Bi4PO4I (C2/m) was studied in DFT (PBE), where its m_e* equals 0.17 m_e.
Ba2LaAsO6 (C2/m) (on the lattice of Ba2LaSbO6) was studied in DFT (PBEsol) (remark: doubtful), where its m_e* equals 0.55 m_e.
Within DFT (PBEsol), Sc2AlN3 (P-3m1, trigonal) (-1.2% axial strain in the [0001] direction) (remark: doubtful: the gap is so narrow that the bands may be inverted) is found to have a m_e* of 0.30 m_e.
MgSiCSe (R3m, rhombohedral) was studied in PBEsol+D3(BJ) (remark: doubtful: the gap is so narrow that the bands may be inverted), where its m_e* equals 0.12 m_e.
An atomically thin sheet of SnGePCl was studied in DFT (PBE) (remark: doubtful: the k-points may have missed a band edge, or a crossing of bands), where its m_e* equals 0.49 m_e.
WMo2S6 (Cm, monoclinic) (biaxially strained by +3% in the (001) plane, cell otherwise fixed) was studied in GFN1-xTB (tight binding) (remark: doubtful), where its m_e* equals 0.70 m_e.
Li2PdS2 (Immm, orthorhombic) was studied in DFT (PBEsol), where its m_e* equals 0.38 m_e.
Within DFT (PBEsol), SrSc2ZrO6 (P4/mmm) is found to have a m_e* of 0.76 m_e.
Within r2SCAN+rVV10, ScPb2SbO6 (P4/mmm) (+2.4% biaxial strain in the (100) plane) is found to have a m_e* of 0.30 m_e.
Within DFT (PBEsol), CdMnS2 (Cm, monoclinic) is found to have a m_e* of 0.27 m_e.
Within PBE+D3, SrO (Fm-3m, cubic) (constrained to the BaO lattice) is found to have a m_e* of 0.31 m_e. In experiments on unstrained SrO (phase not stated), the electron mass is 0.54 m_e (600 to 700 K, Hall mobility).
BaPbSn2O6 (Pm) (on the lattice of BaPbTi2O6) was studied in DFT (PBEsol), where its m_e* equals 0.28 m_e.
ordered In0.5Al1.5O3 (Cm, monoclinic) was studied in DFT-LDA, where its m_e* equals 0.34 m_e.
α-quartz GeO2 was studied in WC, where its m_e* equals 0.40 m_e.
h-BN (P6_3/mmc, hexagonal) (ε = +1.6% along [1-100], all other strain components zero) was studied in non-SCC DFTB+LJ (tight binding), where its m_e* equals 0.59 m_e.
HfZr2SiO8 (Amm2, orthorhombic) (constrained to the HfZr2GeO8 lattice) was studied in r2SCAN+rVV10, where its m_e* equals 0.80 m_e.